[DFT-HSE06] 3.12 cat.% Al + 3.12 cat.% Sc co-doped tetragonal ZrO2 (P42/nmc) with compensating O vacancies on 1.56% of O sites, fully relaxed, single Zr30AlScO63 SQS (remark: not checked against measurements): shortest edge of the pseudocubic cell = 5.067 Å, middle edge of the pseudocubic cell = 5.067 Å, longest edge of the pseudocubic cell = 5.177 Å
[CCSD(T)//ωB97X-D3(BJ)] dissociative electron capture by gaseous BiI2 to give BiI⁻ and atomic iodine (remark: not checked against measurements; a ground state's spin is unsure): thermochemical threshold energy at 0 K = -0.20 eV